At the r²SCAN ΔSCF on r²SCAN+rVV10 geometries level, a surface Al atom (bonded to F and 3 N; 1.7 Å below the adsorbate-free surface's top heavy atom; one of 3 alike) beside intact adsorbed ZnEt2 on AlN(0001), with three F for every four top Al atoms (coverage 1.00 per nm²) (remark: its lab check passed, but had no case like this; the slab has an unscreened polarization field; at best metastable, as a reacted form is lower; a bond of the surface opens) shows a screening component of the substrate-referenced aluminum 2p3/2 binding-energy shift of 0.40 eV.